Computed values

PBEsol gives a slab cut parallel to the (001) plane of CV (t ≈ 8 Å, outermost V atoms replaced with Ti) an average nearest-neighbor distance ⟨dNN⟩ of 2.044 Å, a thickness between the outermost atoms of 6.380 Å and a nearest-neighbour separation between a substitutional atom and the host film of 2.049 Å.

PBEsol gives Ge substituting for Si in HgZnSiSe4 in I-4 (1 in 5) a cell length a of 5.446 Å, a unit-cell edge length c of 11.51 Å, a doped-site bond distance d_avg, averaged over the 4 nearest neighbours of 2.392 Å and a ΔV_atom/V_atom of 0.466 %.

HSE06 gives the (100) surface of ScIn2N3 in Cmc21 (16.0 Å film) a calculated VBM–CBM gap of 2.21 eV.

r2SCAN+rVV10 predicts that a (001) film of SiO2 (about 7 Å thick) has a calculated Eg (direct) of 4.084 eV.

MACE-MPA-0 (machine-learned potential) predicts that the (10-10) surface of InTe in P63/mmc (7.5 Å film) has a surface energy σ of 0.16 J/m^2.

r2SCAN predicts that rhombohedral AlO3Y in R-3c, rhombohedral has a cell length a of 5.259 Å, a unit-cell edge length c of 12.64 Å, a density of 5.395 g/cc, an average nearest-neighbor distance ⟨dNN⟩ of 1.959 Å and a shortest interatomic distance of 1.887 Å. When AlO3Y (perovskite, Pnma) is measured, the density is 5.35 g/cm³ (from unit-cell volume).

r2SCAN gives monoclinic N4Si2Sn in P2_1/m, monoclinic a cell length a of 7.962 Å, a length of lattice vector b of 3.054 Å and a unit-cell edge length c of 8.095 Å.

PBE gives the (001) surface of rock-salt PbSe (9.2 Å thick) an ionization energy of 4.24 eV.